DFT results

Compound & Space group & Theory & Remark & Formation enthalpy [eV atom⁻¹] & measured \\
\hline
Pb2ZrHfO6 & Fm-3m & DFT-PBEsol & - & -2.6 & - \\
GeSiO4 & P-3m1 & DFT-PBE & - & -2.1 & - \\
In5GaBi6 & P-4m2 & DFT-r2SCAN & doubtful: it includes the strain energy of another functional's geometry & 0.0 & - \\
Al2B4N3Sb3 & Amm2 & rev-vdW-DF2 & doubtful: it relaxed to a cell whose proportions differ from the given one's by over 8% & 0.3 & - \\
MgGe2O5 & Cmcm & DFT-PBE & - & -1.9 & - \\
MgZn4CdS6 & C2 & PBE+D3 & doubtful: it includes the strain energy of another functional's geometry & -0.9 & - \\
PbSi5 & P3m1 & RPBE & - & 0.2 & - \\
SmMo2Co10 & Immm & DFT-PBE & - & 0.0 & - \\
Sr-åkermanite (Sr2MgSi2O7) & - & PBE+D3(BJ) & doubtful: it includes the strain energy of another functional's geometry & -3.1 & formation enthalpy -921.74 kcal/mol (298 K) \\
Tl3BrI2 & P4/mmm & DFT-PBE & - & -0.8 & - \\
GdLaPt4 & F-43m & DFT-PBEsol & - & -1.1 & - \\
CrFeIr4Ge2 & R-3m & DFT-r2SCAN & doubtful: it includes the strain energy of another functional's geometry & -0.1 & - \\
ZnAl2HfO6 & P-3m1 & PBE+D3(BJ) & - & -2.7 & - \\
Hf2V & P-6m2 & PW91 & - & 0.2 & - \\
Ta2SSe3 & P3m1 & vdW-DF-C09 & doubtful: it includes the strain energy of another functional's geometry & -0.9 & - \\
CaIrO3-type Ga2O3 & - & SevenNet-l3i5 (machine-learned potential) & - & -1.6 & Ga2O3 (monoclinic, C2/m): formation enthalpy -1089.1 kJ/mol (298 K) \\
CdTe & P3m1 & r2SCAN+rVV10 & doubtful: it includes the strain energy of another functional's geometry & -0.2 & CdTe (zincblende, F-43m): formation enthalpy -22.1 kcal/mol, or -0.479 eV/atom \\
Pb2SeTe & R-3m & DFT (LDA) & - & -0.4 & - \\
YGa3N4 & Cmmm & DFT (LDA) & doubtful: it includes the strain energy of another functional's geometry & -0.7 & - \\
NbWO4 & Cmmm & DFT-PBE & doubtful: it includes the strain energy of another functional's geometry & -2.2 & - \\
Y2Sc3InN6 & P3m1 & SevenNet-l3i5 (machine-learned potential) & - & -1.5 & - \\
Ti3MoSi4 & Pm & MACE-MPA-0 (machine-learned potential) & - & -0.7 & - \\
HfTaCSi & R3m & DFT (LDA) & doubtful: it includes the strain energy of another functional's geometry & -0.6 & - \\
TiZrN2 & P-6m2 & DFT-PBEsol & - & -1.8 & - \\
MnCr2Se2O10 & C2/m & PBE+U & - & -1.5 & - \\
Sr2HfRuO6 & C2/m & DFT-PBEsol & - & -2.7 & - \\
SbVC2 & P63mc & PET-MAD-S 1.6 (machine-learned potential) & - & 0.7 & - \\
LuTiSO6 & P312 & revPBE & doubtful: it includes the strain energy of another functional's geometry & -1.9 & - \\
Cd4BeSe2Te3 & Imm2 & DFT-PBEsol & - & -0.4 & - \\
KYSn2O6 & Amm2 & DFT (LDA) & doubtful: it includes the strain energy of another functional's geometry & -2.4 & - \\
In3NPAs & P3m1 & PET-OMat-S (machine-learned potential) & - & 0.0 & - \\
Pb3S2Te & Cmmm & DFT-PBE & doubtful: it includes the strain energy of another functional's geometry & -0.4 & - \\